isolated slab with 6 metal-atom layers built from bulk antipolar Pbca HfO₂ in the (100) orientation, Miller indices referred to a 10.0 × 5.2 × 5.0 Å cell, under +1.5% biaxial strain, clean surfaces by one-shot HSE06 on r²SCAN+rVV10 orbitals and geometries (remark: this method missed its lab check; it may have no barrier to the lower form; only metastable; the k-mesh can miss a band edge) -> ionization energy from the bulk VBM averaged over both surfaces 8.83 eV
slab model of the monoclinic ZrO₂ (110) surface (P21/c, free-standing, 8 cation layers), HCl adsorbed on both faces, 1 per 39 Å² on each by r²SCAN+rVV10 (remark: the same calculation in HSE06 missed its lab check; sensitive to the arrangement of H; the k-mesh can miss a band edge) -> ionization energy from the bulk VBM averaged over both surfaces 8.14 eV